Computed values

monoclinic V3Ni4P4 (No. 6) / DFT (r2SCAN) / shear modulus 98.2 GPa / Young modulus 250 GPa / Poisson's ratio 0.27 / density 6.25 g/cc / bulk modulus (K) 182 GPa / AU 0.20
hexagonal Ag2BiV3S6 (No. 189) / DFT (r2SCAN) / shear modulus 36.5 GPa / Young modulus 92.5 GPa / Poisson's ratio 0.27 / density 5.84 g/cc / bulk modulus (K) 66.1 GPa / AU 1.1
triclinic LiZnBO3 (No. 2) / DFT (r2SCAN) / shear modulus 42.9 GPa / Young modulus 112 GPa / Poisson's ratio 0.30 / density 3.69 g/cc / bulk modulus (K) 69.3 GPa / AU 2.3
CaAgGa3 (I4mm) / DFT (r2SCAN) / shear modulus 26.0 GPa / Young modulus 68.8 GPa / Poisson's ratio 0.32 / density 5.95 g/cc / bulk modulus (K) 63.1 GPa / AU 0.66
orthorhombic Ga5As2PS3 (No. 25) / DFT (r2SCAN) / shear modulus 32.0 GPa / Young modulus 79.9 GPa / Poisson's ratio 0.25 / density 4.23 g/cc / bulk modulus (K) 52.9 GPa / AU 1.0
BaYPd2Ga2 (P-3m1) / DFT (r2SCAN) / shear modulus 14.4 GPa / Young modulus 40.1 GPa / Poisson's ratio 0.40 / density 6.81 g/cc / bulk modulus (K) 63.0 GPa / AU 0.52
trigonal AgSeF6 (No. 149) / DFT (r2SCAN) / shear modulus 7.5 GPa / Young modulus 20.8 GPa / Poisson's ratio 0.39 / density 4.22 g/cc / bulk modulus (K) 29.3 GPa / AU 3.5
tetragonal Ti3FeAs2 (No. 115) / DFT (r2SCAN) / shear modulus 59.2 GPa / Young modulus 156 GPa / Poisson's ratio 0.32 / density 6.40 g/cc / bulk modulus (K) 145 GPa / AU 2.5
monoclinic AsSF (No. 11) / r²SCAN+rVV10 / shear modulus 13.6 GPa / Young modulus 33.4 GPa / Poisson's ratio 0.22 / density 3.38 g/cc / bulk modulus (K) 13.9 GPa / AU 5.1
orthorhombic NbNiRu (No. 38) / DFT (r2SCAN) / shear modulus 94.4 GPa / Young modulus 251 GPa / Poisson's ratio 0.33 / density 10.1 g/cc / bulk modulus (K) 244 GPa / AU 0.62
monoclinic La6N3SeS2 (No. 12) / DFT (r2SCAN) / shear modulus 49.7 GPa / Young modulus 128 GPa / Poisson's ratio 0.29 / density 6.33 g/cc / bulk modulus (K) 99.8 GPa / AU 0.48
tetragonal Rb3MnF7 (No. 127) / r²SCAN+U / shear modulus 13.8 GPa / Young modulus 36.0 GPa / Poisson's ratio 0.30 / density 3.93 g/cc / bulk modulus (K) 30.1 GPa / AU 2.4
orthorhombic Li2PdP2O7 (No. 74) / DFT (r2SCAN) / shear modulus 21.5 GPa / Young modulus 52.9 GPa / Poisson's ratio 0.23 / density 3.27 g/cc / bulk modulus (K) 27.3 GPa / AU 3.4
trigonal Lu2CoGa3 (No. 164) / DFT (r2SCAN) / shear modulus 63.2 GPa / Young modulus 155 GPa / Poisson's ratio 0.23 / density 9.51 g/cc / bulk modulus (K) 95.3 GPa / AU 0.07
orthorhombic PrRhC2 (No. 38) / DFT (r2SCAN) / shear modulus 73.9 GPa / Young modulus 191 GPa / Poisson's ratio 0.29 / density 7.57 g/cc / bulk modulus (K) 143 GPa / AU 0.44
monoclinic Y6C2SeS3 (No. 12) / DFT (r2SCAN) / shear modulus 69.0 GPa / Young modulus 168 GPa / Poisson's ratio 0.22 / density 5.01 g/cc / bulk modulus (K) 99.4 GPa / AU 0.25